1. reaction Co(SiCl3)(g) → Co(g) + SiCl3(g): r2SCAN-D4//ωB97X-D3(BJ) (remark: not checked against measurements) bond dissociation energy at 0 K 2.57 eV
2. gas-phase dissociation AsMe3 → AsMe2 + CH3: B2GP-PLYP-D3(BJ)//ωB97X-D3(BJ) (remark: not checked against measurements) bond dissociation energy at 0 K 2.67 eV
3. the gas-phase dissociation TeMeCl → TeMe + Cl: CCSD(T)//ωB97X-D3(BJ) (remark: not checked against measurements) bond dissociation energy at 0 K 2.58 eV
4. dissociation of gaseous SeH(NCO) into SeH and NCO: ωB97M-V//ωB97X-D3(BJ) (remark: not checked against measurements) bond dissociation energy at 0 K 2.43 eV
5. unimolecular decomposition of WOBr(g) to WBr(g) and O(g): PBE0-D3(BJ)//ωB97X-D3(BJ) (remark: not checked against measurements) bond dissociation energy at 0 K 7.32 eV
6. the gas-phase dissociation Ti(OMe)2 → Ti(OMe) + OCH3: r2SCAN-D4//ωB97X-D3(BJ) (remark: not checked against measurements; a ground state's spin is unsure) bond dissociation energy at 0 K 4.84 eV
7. gas-phase dissociation ZnMeF → ZnF + CH3: B2GP-PLYP-D3(BJ)//ωB97X-D3(BJ) (remark: not checked against measurements) bond dissociation energy at 0 K 3.18 eV
8. the gas-phase dissociation AlF2 → AlF + F: CCSD(T)//ωB97X-D3(BJ) (remark: not checked against measurements) bond dissociation energy at 0 K 4.53 eV
9. dissociation of gaseous P(SH)3 into P(SH)2 and SH: ωB97M-V//ωB97X-D3(BJ) (remark: not checked against measurements) bond dissociation energy at 0 K 2.62 eV
10. unimolecular decomposition of GeBrI(g) to GeI(g) and Br(g): ωB97M-V//ωB97X-D3(BJ) (remark: not checked against measurements) bond dissociation energy at 0 K 3.27 eV
11. gas-phase dissociation RuCpCl(CO)2 → RuCpCl(CO) + CO: r2SCAN-D4//ωB97X-D3(BJ) (remark: not checked against measurements) bond dissociation energy at 0 K 1.78 eV
12. unimolecular decomposition of ZrCl3I(g) to ZrCl3(g) and I(g): r2SCAN-D4//ωB97X-D3(BJ) (remark: not checked against measurements) bond dissociation energy at 0 K 3.44 eV
13. unimolecular decomposition of HfO(OH)2(g) to Hf(OH)2(g) and O(g): r2SCAN-D4//ωB97X-D3(BJ) (remark: not checked against measurements) bond dissociation energy at 0 K 7.42 eV
14. dissociation of gaseous CH2FCH2 into CH2F and CH2, parent molecule: 2-fluoroethyl radical: PBE0-D3(BJ)//ωB97X-D3(BJ) (remark: not checked against measurements) bond dissociation energy at 0 K 4.25 eV
15. gas-phase dissociation ZrCpBr → ZrCp + Br: CCSD(T)//ωB97X-D3(BJ) (remark: not checked against measurements; a ground state's spin is unsure) bond dissociation energy at 0 K 5.03 eV
16. dissociation of gaseous FeBr2(CO) into FeBr2 and CO: r2SCAN-D4//ωB97X-D3(BJ) (remark: not checked against measurements) bond dissociation energy at 0 K 0.81 eV
17. unimolecular decomposition of CH2FCH2(g) to C2H3F(g) and H(g), parent molecule: 2-fluoroethyl radical: PBE0-D3(BJ)//ωB97X-D3(BJ) (remark: not checked against measurements) bond dissociation energy at 0 K 1.46 eV
18. gas-phase dissociation LuMe3 → LuMe2 + CH3: CCSD(T)//ωB97X-D3(BJ) (remark: not checked against measurements) bond dissociation energy at 0 K 2.79 eV
19. gas-phase dissociation NiCl2(NCMe) → NiCl(NCMe) + Cl, NCMe: acetonitrile: r2SCAN-D4//ωB97X-D3(BJ) (remark: not checked against measurements) bond dissociation energy at 0 K 3.15 eV
20. gas-phase dissociation SiH2(NHtBu)2 → SiH2(NHtBu) + NHtBu: r2SCAN-D4//ωB97X-D3(BJ) (remark: not checked against measurements) bond dissociation energy at 0 K 3.94 eV
21. dissociation of gaseous Os(OH)2 into Os(OH) and OH: PBE0-D3(BJ)//ωB97X-D3(BJ) (remark: not checked against measurements; a ground state's spin is unsure) bond dissociation energy at 0 K 4.27 eV
22. the gas-phase dissociation WF2Cl2 → WFCl2 + F: PBE0-D3(BJ)//ωB97X-D3(BJ) (remark: not checked against measurements) bond dissociation energy at 0 K 4.92 eV
23. unimolecular decomposition of WBr3(g) to WBr2(g) and Br(g): PBE0-D3(BJ)//ωB97X-D3(BJ) (remark: not checked against measurements) bond dissociation energy at 0 K 3.81 eV
24. gas-phase dissociation SiCpMe3 → SiMe3 + Cp: ωB97M-V//ωB97X-D3(BJ) (remark: not checked against measurements) bond dissociation energy at 0 K 3.30 eV
25. unimolecular decomposition of C3F3(g) to CFCCF(g) and F(g), parent molecule: trifluoropropargyl radical: ωB97M-V//ωB97X-D3(BJ) (remark: not checked against measurements; a ground state's spin is unsure) bond dissociation energy at 0 K 4.62 eV
26. dissociation of gaseous InCl(OH) into InCl and OH: r2SCAN-D4//ωB97X-D3(BJ) (remark: not checked against measurements) bond dissociation energy at 0 K 1.74 eV
27. unimolecular decomposition of MoOCl2(g) to MoOCl(g) and Cl(g): r2SCAN-D4//ωB97X-D3(BJ) (remark: not checked against measurements) bond dissociation energy at 0 K 4.45 eV
28. gas-phase dissociation MoCl(PMe3)2 → Mo(PMe3)2 + Cl: PBE0-D3(BJ)//ωB97X-D3(BJ) (remark: not checked against measurements) bond dissociation energy at 0 K 5.12 eV
29. unimolecular decomposition of PtOCl(g) to PtCl(g) and O(g): ωB97M-V//ωB97X-D3(BJ) (remark: not checked against measurements; unsure, as CCSD(T) disagrees; a ground state's spin is unsure; spin-contaminated) bond dissociation energy at 0 K 3.60 eV
30. the gas-phase dissociation As(tBu) → As + tBu: r2SCAN-D4//ωB97X-D3(BJ) (remark: not checked against measurements) bond dissociation energy at 0 K 1.95 eV
31. dissociation of gaseous SbCl3(OH2) into SbCl3 and H2O: PBE0-D3(BJ)//ωB97X-D3(BJ) (remark: not checked against measurements) bond dissociation energy at 0 K 0.30 eV
32. the gas-phase dissociation GeCl3(StBu) → GeCl3 + StBu: B2GP-PLYP-D3(BJ)//ωB97X-D3(BJ) (remark: not checked against measurements) bond dissociation energy at 0 K 3.14 eV